DFT results

| formula | symmetry | theory | calculated band-gap energy [eV] |
|---|---|---|---|
| Na₂LaSiO₄F | I4/mcm | GGA-PBEsol | 4.31 |
| MnFe₃Co₄ | Im3̄m | GGA-PBE | 0.00 |
| Be₃HCl₅ | Cc | HSE06 | 7.67 |
| KICl₂ | Amm2 | HSE06 | 3.22 |
| K3NaO2 | P-4m2 | DD-r2SCANH | 4.63 |
| Ba₂SnBr₃Cl₃ | P2₁2₁2₁ | HSEsol | 4.38 |
| GaSCl | P4̄2₁m | GGA-PBE | 3.41 |
| NaBaNbS₄ | I4̄ | r2SCANh | 2.69 |